crystal, space group, system, theory, remark, result
cristobalite-like GeSe2, I-42d, "interstitial P, in the growth that favours it most, with chemical potentials relative to the elements of 0 eV for P", r2SCAN+rVV10 with HSE06 band edges, a lower state may be missing; not checked against measurements, "defect formation energy ΔHD,q (q = +2, EF = EV) 0.93 eV"
hydroxyl-covered m-ZrO₂(-111) bearing 4.5 bridging OH/nm², -, "ordered monolayer of the aminosilane C16H37NSi (O-H* + R-SiMe2(NMe2) → O-SiMe2R* + HNMe2, R = dodecyl), 2.25 molecules per nm², 1 per cell", rev-vdW-DF2, not checked against measurements; includes a rearrangement of the surface, grafting energy per molecule from the vapour onto the ungrafted surface (favourable when negative) -1.73 eV; reaction energy per unit area relative to the uncoated surface and gas-phase molecules (negative = favorable) -3.9 eV/nm²
"monoclinic Hf₀.₅Zr₀.₅O₂, space group P21/c, with Y on 3.12% and P on 3.12% of cation sites", -, "stress-free, one quasi-random Hf15Zr15YPO64 cell", r2SCAN+rVV10, not checked against measurements, relative energy with respect to the ferroelectric Pca2_1 phase -22.9 meV per formula unit
substitutional oxygen pair on neighboring Te sites in opposite sublayers of substrate-free monolayer MoTe₂ (2H phase), -, -, rev-vdW-DF2, not checked against measurements, neutral defect formation energy referenced to O₂ gas and solid Te -4.22 eV
hydroxylated beta-Ga₂O₃ (010) surface with 5.8 terminal and 5.8 bridging OH groups per square nanometre, -, "reaction OH* + EtOH → OEt* + H2O (surface group's replacement), 1.37 nm² cell", HSE06-D3(BJ)//r2SCAN+rVV10, not checked against measurements; the barrier may be largely the molecule's release from another site, "transition-state energy relative to the adsorbed state 0.69 eV; transition state energy with respect to the isolated reactants -0.26 eV; reverse reaction barrier relative to the adsorbed product state 0.42 eV; energetic span δE, max(Ej − Ei) with state j after state i, desorption included 0.85 eV"
third transition state in the aqueous oxidation of the Si-C bond of SiF3-CH2SiH3 (a cluster model of SiC or SiCO) by H2O2 with F⁻, -, "3 further explicit waters, etchant at 1 mol/L, its parts already together, multistep oxidation; at this point: C-O forms, Si-C breaks and O-O breaks", B3LYP-D4/C-PCM, -, Si–C_LG distance (LG: leaving group) 2.007 Å; imaginary frequency magnitude 518 1/cm
α-cristobalite SiO₂(101) with a single-silanol density of 4.9 nm⁻², -, "band of the O-H stretch of weakly hydrogen-bonded OH bonded to Si (the higher in wavenumber of 2 such; 3 modes per cell) at the reacting site before the step O-HfCl3* + Me2NNH2 → O-HfCl2(NHNMe2)* + HCl (earlier: HfCl4 binds at O-H and loses Cl as HCl), 1.6 nm² cell", rev-vdW-DF2, not checked against measurements, out-of-plane IR intensity per cell 77 km/mol
scandium trialuminide, "Pm-3m, cubic", "L12 structure, in biaxial tension in (110), equal strains in the plane, free along its normal", PBEsol, not checked against measurements; in r2SCAN an instability sets in before the peak, "biaxial σ_ideal (true stress, first peak) 15.7 GPa; biaxial ε_eng at σ_peak 20 %"
titanium mononitride, "Fm-3m, cubic", "vacancy-assisted Rh migration, on Ti's site, paired with a vacancy of Ti", PBEsol on r2SCAN geometries, not checked against measurements; activation energies built on it missed their lab check, "migration barrier in all three dimensions 3.16 eV; maximum saddle-point energy of the dopant-moving jumps, with the lowest dopant–vacancy pair as zero 1.56 eV"
corundum (aluminum oxide), -, "Y-Ge pair (Y_{Al}–Ge_{Al}), charge 0, spin 1/2, about C3 symmetry, nucleus: O with 4 Al at 1.83 to 1.99 Å, 4.19 Å from the atom with the most spin, mean of 3 alike", HSE06, this charge is never the stable one, ¹⁷O A-tensor eigenvalue of smallest magnitude -4.61 MHz; principal component of A(¹⁷O) with the second-largest magnitude -4.67 MHz; ¹⁷O principal hyperfine coupling constant (largest in magnitude) -6.89 MHz; core spin-polarisation contribution to A_iso(¹⁷O) 0.43 MHz
bare AlN(10-10), -, "surface Al atom (bonded to 3 N, and to Cl of the adsorbate; 0.1 Å below the adsorbate-free surface's top heavy atom) beside reacted SiHCl3 (split into Cl2HSi (on Al and N) and Cl (on Al)), coverage 1.08 per nm²", PBEsol ΔSCF on r2SCAN+rVV10 geometries, "its lab check passed, but had no case like this; its calibration, in a metal, may not carry over; other products may be lower", "Al 2p3/2 core-level binding energy (CLBE, from the surface's pre-adsorption vacuum level, aligned to one measured peak) 77.93 eV"
non-crystalline In-Ga oxide of metal composition In:Ga = 3:1, -, "O atom (bonded to 4 In; 3.02 Å from the defect) at an O vacancy with one H 3.2 Å away (charge -1; as H on metal; the missing O was bonded to 4 In; the metals nearest to the vacant site are In at 1.8 Å, In at 1.8 Å, In at 2.4 Å, In at 3.8 Å and In at 3.8 Å)", HSE06 on r2SCAN geometries, "such values missed their lab check; a learned potential made the glass; metals trap two of the electrons, and in HSE06 such forms are almost never as stable as charge +1", ¹⁷O quadrupole coupling constant (C_Q) -1.47 MHz
"V-substituted ZnO (P63mc, Zn-site dopant fraction 2.78%, dopant concentration 1.2×10²¹ cm⁻³)", -, "periodic array of neutral dopants, at the undoped r2SCAN lattice, no spin-orbit coupling", LAK on r2SCAN geometries, not checked against measurements, "VBM shift upon doping, with host-core alignment -0.033 eV; remaining spectral weight at the top of the valence band 87 %; V character of the VBM 0.2 %; minority-spin VBM minus majority-spin VBM 0.003 eV; ΔEC on doping (host-core aligned) 0.011 eV; retained spectral weight at the conduction band minimum (CBM) 99 %"
"CH₂CHCC adsorbate on Ni₂Al₃(10-11), Al-terminated", -, -, RPBE//rev-vdW-DF2, the same calculation in rev-vdW-DF2 missed its lab check, ΔEf [CH₄(g)/H₂(g) reference] 5.24 eV
CH₃C(O)₂CHC(CH)O(a) → CH₃C(O)₂CHC(C)O(a) + H(a) on the Rh(100) facet, -, -, harmonic transition-state theory on r2SCAN+rVV10//rev-vdW-DF2, the same calculation in rev-vdW-DF2 missed its lab check on barriers, "200 °C forward rate constant, log10(k/s⁻¹) 7.6; 300 °C forward rate constant, log10(k/s⁻¹) 8.7; 400 °C forward rate constant, log10(k/s⁻¹) 9.4; lg(k_rev/s⁻¹) at 300 °C, site-normalised, unit coverages 5.8"
ScSi(010) slab with one Ta atom substituted at the Si site 2.1 Å below its Sc-terminated surface, -, "axes c < a < b, Ta relaxes off the site", r2SCAN+rVV10 on rescaled rev-vdW-DF2 geometries, the same calculation in rev-vdW-DF2 missed its lab check on pure metals; a host atom moved far off its site, formation energy of substitutional Ta on the Si site (referenced to the elemental solids) 3.46 eV
reaction NiCp(NO)(g) + 5 NH3(g) → Ni(s) + 5 HCN(g) + 15/2 H2(g) + NO(g), -, -, r2SCAN+rVV10//rev-vdW-DF2, "this method missed its lab check, putting depositions too far uphill", "electronic energy change of the reaction, ΔE 12.00 eV; reaction free energy ΔG(T = 200 °C, pi = 1 bar for each gas) 5.34 eV; reaction free energy ΔG(T = 300 °C, pi = 1 bar for each gas) 4.33 eV; reaction free energy ΔG(T = 400 °C, pi = 1 bar for each gas) 3.29 eV"
rhombohedral LAO, "R-3c, rhombohedral", "interstitial Ag (Agᵢ), in the lowest form on its migration path", HSE06, "rough, as the host's stress is far from linear; depends on the cell's size; not checked against measurements", "relaxation volume (charge state +2, electron reservoir at the VBM) 23.8 Å3; relaxation volume in charge state +2 with the Fermi level at the conduction band minimum 20.9 Å3"
zinc-blende Si₀.₅Ge₀.₅, -, "Au incorporated on the Si sublattice (Au_{Si}), an ordered alloy, charge +1, spin 1, about C1 symmetry, nucleus: Si with 4 Ge at 2.38 to 2.41 Å, 3.96 Å from the atom with the most spin, mean of 2 alike", r2SCAN on HSE06 geometries, the ground state is unsure; the isotropic part lacks core polarization, isotropic ²⁹Si hyperfine parameter A_iso -7.86 MHz; anisotropic ²⁹Si hyperfine constant b (A∥ = a + 2b) -2.07 MHz
antimony at the Σ13 (431)[-111] symmetric tilt boundary of body-centered cubic Mo, -, "most stable site, one solute atom per 1.01 nm²", r²SCAN, -, distance between the antimony solute and its closest molybdenum neighbor 2.77 Å; Bader charge of solute Sb -0.40 e; Voronoi volume VV of solute Sb 18.7 Å3
interstitial H near the interface of amorphous Al2O3 on bixbyite In2O3(001), -, "0.9 Å into the bixbyite In2O3 from interface 1, bonded to 1 O at charge +1, bonded to 1 Al + 1 In at charge -1", HSE06, one site in one model; one charge is only metastable; includes a wider rearrangement of the stack; its depth differs with its charge; this method missed its lab check; includes rebonding, "vertical level above valence band of bixbyite In2O3 (charge 0 to +1) 0.39 eV; reorganization energy in the final charge state, q = 0 → +1 5.92 eV; ΔQ (+1/0) 17.1 amu^½ Å"
non-crystalline Ga-Zn oxide of metal composition Ga:Zn = 5:1, -, "Ga atom (bonded to 4 O; 3.98 Å from the defect) at interstitial H (charge -1; as a hydroxyl; nearest metals Ga at 2.3 Å, Ga at 2.4 Å, Ga at 2.4 Å, Zn at 2.7 Å and Ga at 3.1 Å)", HSE06 on r2SCAN geometries, "such values missed their lab check; a learned potential made the glass; metals trap two of the electrons; includes a lasting rearrangement of the glass; the sign means little, as η is near 1", gallium-71 quadrupolar coupling C_Q 16.7 MHz
pristine (0001) facet of hexagonal-phase La₂O₃, -, "surface O atom (bonded to O and 4 La; 2.2 Å below the adsorbate-free surface's top heavy atom) beside reacted ClF3 (split into ClF (on La) and 2 × F (on La)), coverage 0.83 per nm²", PBEsol ΔSCF on r2SCAN+rVV10 geometries, "its lab check passed, but had no case like this; other products may be lower; a little less sure, as it converged slowly", "O 1s core-level binding energy (CLBE, from the surface's pre-adsorption vacuum level, aligned to one measured peak) 536.34 eV"
a-In–Ga–Zn–O with cation ratio In:Ga:Zn = 3:1:1, -, "In atom (bonded to 6 O at 2.07 to 2.40 Å), defect-free, quenched sample 8", r2SCAN with semicore states, "such values missed their lab check, which had only other elements; a learned potential made the glass", quadrupole coupling constant C_Q of ¹¹⁵In 139 MHz